First-principles data

optB86b-vdW run on Pd2MnGa (Fm-3m), at p = 20 GPa (remark: doubtful: the average over energy may be far from the value at the Fermi level itself, and can even change the other way) finished: density of states within about 0.2 eV of the Fermi level = 0.481 states/eV per atom, spin polarisation near the Fermi level = -23.62 %
DFT (PBEsol) run on WAlS4 (Cmmm) finished: density of states within about 0.2 eV of the Fermi level = 0.596 states/eV per atom
MVS run on V5AlC2 (P-6m2) finished: density of states within about 0.2 eV of the Fermi level = 0.853 states/eV per atom
DFT (r2SCAN) run on Co3CuNi4 (P2/m) finished: density of states within about 0.2 eV of the Fermi level = 0.862 states/eV per atom, spin polarisation near the Fermi level = -67.78 %, largest spin moment on one atom = 1.972 μB
DFT (PBEsol) run on Sn2Te2Se (Cmc2_1), -2.25% [100] uniaxial strain finished: density of states within about 0.2 eV of the Fermi level = 0.467 states/eV per atom, energy relative to the unstrained cell = 1.060 meV/atom, uniaxial stress, positive in tension = -0.620 GPa
revTPSS run on LuBiO2 (R-3m), +1.5% [0001] uniaxial strain finished: density of states within about 0.2 eV of the Fermi level = 0.134 states/eV per atom
TM run on WMoO5 (Amm2), at p = 2 GPa finished: density of states within about 0.2 eV of the Fermi level = 0.318 states/eV per atom
PBEsol+SOC run on Co2V2Se3S3 (Pm) finished: density of states within about 0.2 eV of the Fermi level = 0.596 states/eV per atom
DFT (r2SCAN) run on Mn4NbGa3 (I4/mmm) finished: density of states within about 0.2 eV of the Fermi level = 0.390 states/eV per atom, spin polarisation near the Fermi level = -5.45 %, largest spin moment on one atom = 3.429 μB
r2SCAN+SOC run on Ti5IrGa2 (I4/mmm) finished: density of states within about 0.2 eV of the Fermi level = 0.624 states/eV per atom
vdW-DF-cx run on Sb2Ga2SSe5 (P-3m1) finished: density of states within about 0.2 eV of the Fermi level = 0.162 states/eV per atom
DFT (PBEsol) run on Au5Zn4Ge (P4/mmm) finished: density of states within about 0.2 eV of the Fermi level = 0.233 states/eV per atom
DFT (PBEsol) run on IrAl8 (I4/mmm), -1.5% (110) biaxial strain finished: density of states within about 0.2 eV of the Fermi level = 0.434 states/eV per atom, energy relative to the unstrained cell = 4.378 meV/atom, mean in-plane stress, positive in tension = -3.349 GPa
DFT (r2SCAN) run on La2CoAg (P2_1/m), -0.75% [010] uniaxial strain finished: density of states within about 0.2 eV of the Fermi level = 0.706 states/eV per atom
LDA (VWN)+SOC run on La2AsBi (P4/mmm), on the lattice of Y2AsBi finished: density of states within about 0.2 eV of the Fermi level = 0.124 states/eV per atom
DFT (r2SCAN) run on MnFeHfGe2 (I-4m2) finished: density of states within about 0.2 eV of the Fermi level = 0.390 states/eV per atom, spin polarisation near the Fermi level = -6.39 %, largest spin moment on one atom = 3.225 μB
PBEsol+SOC run on CsCl-type RhIn (Pm-3m), +0.5% uniaxial strain along [111] finished: density of states within about 0.2 eV of the Fermi level = 0.627 states/eV per atom, mean Fermi velocity = 3.746 10⁵ m/s
DFT (r2SCAN) run on CoAgAl2 (Fm-3m) finished: density of states within about 0.2 eV of the Fermi level = 0.564 states/eV per atom, mean Fermi velocity = 5.310 10⁵ m/s
BEEF-vdW run on Zr2TaC2 (C2/c) finished: density of states within about 0.2 eV of the Fermi level = 0.405 states/eV per atom
rev-vdW-DF2 run on B4N2PSb (Cm), -1% (100) biaxial strain finished: density of states within about 0.2 eV of the Fermi level = 0.121 states/eV per atom, mean in-plane stress, positive in tension = -3.784 GPa
rev-vdW-DF2 run on Sc2STe2 (R-3m), -0.8% (0001) biaxial strain finished: density of states within about 0.2 eV of the Fermi level = 0.217 states/eV per atom, energy relative to the unstrained cell = 1.060 meV/atom, mean in-plane stress, positive in tension = -0.721 GPa
DFT (r2SCAN) run on HfPdSb (P-62m) finished: density of states within about 0.2 eV of the Fermi level = 0.741 states/eV per atom
optB86b-vdW run on HfV3Pb2C2 (P3m1) finished: density of states within about 0.2 eV of the Fermi level = 0.600 states/eV per atom
rev-vdW-DF2 run on Mo3SSe3Te2 (Cm) finished: density of states within about 0.2 eV of the Fermi level = 0.559 states/eV per atom